Computed values

| crystal | symmetry | functional | remark | SHG coefficient d23 [pm/V] | SHG coefficient d12 [pm/V] | SHG coefficient d11 [pm/V] | SHG coefficient d22 [pm/V] | SHG coefficient d14 [pm/V] | SHG coefficient d33 [pm/V] |
|---|---|---|---|---|---|---|---|---|---|
| SrAg2SnSeS3 | P1 | r2SCAN | signs depend on the cell's orientation | 8.63 | 3.40 | -2.87 | -2.54 | -2.42 | 1.82 |